Simulation summary

| Formula | Symmetry | Theory | Result |
|---|---|---|---|
| C6H4O2NCl | P-1 | r2SCAN+rVV10 | ΔE(VB1–VB2) 0.01 eV |
| K4IrO5 | I4 | r2SCAN | site-averaged Ir spin moment (incl. induced contributions) 3 μ_B |
| MnSb2H4F16 | P-1 | r2SCAN+U+rVV10 | Mn spin moment magnitude (with SOC) 4.27 μ_B; total spin mag. moment incl. SO coupling 5.00 μB per formula unit |
| Fe2CoPtN | P4/mmm | r2SCAN | electronic DOS at the Fermi energy 0.55 per eV per atom |
| Ba2Ru2P2N | C2/m | r2SCAN | electronic DOS at the Fermi energy 0.41 per eV per atom |
| Cs3Ca2PaO6 | C2/m | r2SCAN | electron mass parallel to the a-axis 0.43 mₑ; conduction-band effective mass along b 0.48 mₑ; out-of-plane (⊥ ab) electron effective mass m* 4.0 mₑ |
| CuP2O6 | C2/c | r2SCAN+U | Cu 3d orbital occupancy per atom 9.1; Cu 3d-band center vs. VBM (occupied states) -2.70 eV; P 3p orbital occupancy per atom 1.1; P 3p-band center vs. VBM (occupied states) -5.68 eV; O 2p orbital occupancy per atom 5.0; O 2p-band center vs. VBM (occupied states) -2.97 eV |
| K2Cu3Ge5O14 | P-1 | r2SCAN+U | mean atoms-in-molecules (AIM) basin volume for K 20.7 Å3; mean atoms-in-molecules (AIM) basin volume for Cu 10.3 Å3; mean atoms-in-molecules (AIM) basin volume for Ge 7.6 Å3; mean atoms-in-molecules (AIM) basin volume for O 15.1 Å3 |
| Mg11Pd4In9 | Cmmm | r2SCAN | electronic DOS at the Fermi energy 0.29 per eV per atom |
| CsTlAgCl3 | P21/m | r2SCAN+rVV10 | electron density-of-states effective mass 1.4 mₑ; electron effective density of states (Nc) at 300 K 4e+19 per cm³; CB1–CB2 separation 0.65 eV; hole eff. mass 4.6 mₑ; density of states effective mass of holes 6.8 mₑ; 300 K effective density of valence-band states NV 4.4e+20 per cm³ |
| K2TiF6 | P-3m1 | r2SCAN+SOC | SOC-induced valence-band spin splitting 0.00 meV; valence-band spin-splitting coefficient α 0.00 eV Å; spin-orbit-induced spin splitting in the conduction band 0.00 meV; conduction-band spin-splitting coefficient α 0.00 eV Å |
| BaSn2P2 | R-3m | r2SCAN+rVV10 | real part of the relative permittivity at 633 nm 18; ε2 at 633 nm 15 |
| Na2ScNpTe4 | P2/m | r2SCAN+rVV10 | Np spin moment magnitude (with SOC) 3.64 μ_B |
| BaIn2Sn2 | I4/mmm | r2SCAN | DOS(EF) (with SOC) 0.40 per eV per atom |
| K6ZnS4 | P63mc | r2SCAN+rVV10 | formation energy relative to the convex hull 0.0 meV per atom; crystal binding energy relative to isolated atoms 3.07 eV per atom; crystal density 2.29 g/cm3 |
| LaAsP4 | P21/m | r2SCAN | EFG Vzz (La) 8.80 ×10²¹ V/m²; ηQ(La) 0.30; absolute value of the nuclear quadrupole coupling constant of lanthanum 43.9 MHz; max. NQR freq. (La) 9.31 MHz; EFG Vzz (As) -29.4 ×10²¹ V/m²; ηQ(As) 0.36 |
| Rb4OBrCl | Cmcm | r2SCAN+rVV10 | E_f -1.68 eV per atom |
| Li5AlS4 | Pmmn | r2SCAN | V/N 17.9 Å³ per atom |
| Bi2InSe4Cl | C2/m | r2SCAN+rVV10 | effective mass of holes at 11° to the a-axis 0.38 mₑ; mh* (∥ b) 0.47 mₑ; valence-band hole effective mass at an angle of 11° to the reciprocal axis c* 1.2 mₑ |
| ZnCrSi4O10 | P4/ncc | r2SCAN+U | Si–O nearest-neighbor distance 1.61 Å; Cr–O nearest-neighbor distance 2.05 Å; Zn–O nearest-neighbor distance 2.08 Å |
| Ag7Zn2GaSn2 | Cmmm | r2SCAN | Ag 4d partial density of states at the Fermi level per eV per Ag atom 0.055; Zn 3d partial density of states at the Fermi level per eV per Zn atom 0.008; Ga 4s partial density of states at the Fermi level per eV per Ga atom 0.14; Ga 4p partial density of states at the Fermi level per eV per Ga atom 0.56; Sn 5s partial density of states at the Fermi level per eV per Sn atom 0.064; Sn 5p partial density of states at the Fermi level per eV per Sn atom 0.64 |
| MgPd5Al2 | Pbam | r2SCAN | ρλ along the worst axis 26.6 ×10⁻¹⁶ Ω m² |
| RbMgAlSb2 | C2/m | r2SCAN+rVV10 | conduction-band effective mass along b 0.10 mₑ; electron effective mass at 2° from [10−1] 1.5 mₑ; electron effective mass at 18° from [101] 3.6 mₑ |
| FeBe4Si | F-43m | r2SCAN | conduction-band effective mass 0.76 mₑ |